DFT results

r2SCAN gives InPOS3 (P1) (remark: doubtful: two programs disagree under PBEsol) a reciprocal of the direction-averaged inverse hole effective mass of 1.392 m0.
r²SCAN+SOC predicts that CdHg3F8 (Pm, #6) has a reciprocal of the direction-averaged inverse hole effective mass of 4.239 m0 and a formation energy referenced to the Pnma phases of HgF2 and CdF2 of 1.364 meV atom⁻¹.
AK13 gives Pb5S3Te2 (C2/m, #12) a reciprocal of the direction-averaged inverse hole effective mass of 0.206 m0.
vdW-DF-cx predicts that NaKSe (P4/nmm, #129) has a reciprocal of the direction-averaged inverse hole effective mass of 1.418 m0, a c11 of 27.64 GPa, a c12 of 4.18 GPa, a c13 of 11.47 GPa and a c33 of 54.94 GPa.
HSE06 predicts that CsBaIrH6 (F-43m, #216) (remark: doubtful) has a reciprocal of the direction-averaged inverse hole effective mass of 8.518 m0.
GLLB-SC predicts that Si2Se3S (C2, #5) has a reciprocal of the direction-averaged inverse hole effective mass of 1.102 m0.
HSE06 predicts that BaCaY4O8 (F-43m, #216) has a reciprocal of the direction-averaged inverse hole effective mass of 1.682 m0 and a formation energy referenced to the Fd-3m phases of BaY2O4 and CaY2O4 of 10.09 meV atom⁻¹.
PBEsol gives InGaB2N4 (I-42m, #121) a reciprocal of the direction-averaged inverse hole effective mass of 0.467 m0, an arithmetic mean of the Voigt and Reuss shear moduli of 139.9 GPa, a polycrystalline Young's modulus (Hill) of 351.2 GPa, a c11 of 354.2 GPa and a c12 of 169.2 GPa.